DFT results

- AgNb(PO4)2 (C2/m), self-trapped electron: r²SCAN trapping energy 0.43 eV, level below conduction band 1.26 eV, distortion energy 0.83 eV, hopping barrier 0.22 eV
- (0 2 1) Cu2SiTe3 surface (Cc), Cu-terminated, with Te, Cu, Te and Cu beneath, from the bulk band edges: r2SCAN+rVV10 electron affinity 4.45 eV
- (2 1 0) TaTe4 surface (P4/mcc), Te-terminated, with Te, a half-occupied layer of Te and Te beneath: r2SCAN+rVV10 surface energy 0.30 J/m²
- monoclinic HfO2, complex formed by N at the O position and Si at the Hf position: PBE0 (remark: N_O–Si_Hf(+5) can rearrange into a lower defect) binding energy (positive if they attract) (N_O(+4) + Si_Hf(+1) → N_O–Si_Hf(+5)) 2.00 eV